Task: estimate the PBEsol result for Al₃Ga₂PAs₄ (#44).
Answer: transverse speed of sound in a polycrystal 3.207 km/s, elastic Debye temperature 377.3 K and hole mass (harmonic mean over directions) 0.199 m_e